SiO$_{2}$(101) surface (α-cristobalite) bearing 4.9 OH/nm² as single silanols, reaction O-SiH2(SiH3)* + O3 → O-SiH(SiH3)(OOOH)* (oxidant's insertion; following O-H* + Si3H8 → O-SiH2(SiH3)* + SiH4; the grafted Si is bonded to one O of the surface), 1.63 nm² supercell
functional: r²SCAN+rVV10
length of the newly formed Si-O bond in the product: 1.68 angstrom
length of the newly formed H-O bond in the product: 0.98 angstrom

Ge(100)-(2×1):OH,H with one OH and one H per dimer and the OH groups aligned along one side of the row, reaction O-H* + SiH2Cl2 → O-SiH2Cl* + HCl (first ligand exchange), 1.28 nm² supercell
functional: r²SCAN+rVV10
length of the newly formed Si-O bond in the product: 1.61 angstrom

bare rutile TiO2(110), reaction Si2Cl6 → SiCl3* + SiCl3* (dissociative adsorption; SiCl3 = trichlorosilyl), 1.15 nm² cell
functional: r²SCAN+rVV10
remark: sensitive to the slab's thickness
length of the newly formed Si-O bond in the product: 1.62 angstrom
length of the newly formed Si-Ti bond in the product: 2.69 angstrom

H-Si(110) surface with each top Si atom singly terminated, etch step (*Si)(*SiH)Si(OH)2 + H2O(g) + H2O(g) → (*Si)Si(OH)3 + *SiH2 + H2O(g) (H2O breaking the Si-Si chain bond, with a second H2O as the proton's relay; once the site has reacted with 1 H2O), cell area 1.25 nm²
functional: r²SCAN+rVV10
new Si-O bond length in the product: 1.65 angstrom
new Si-H bond length in the product: 1.48 angstrom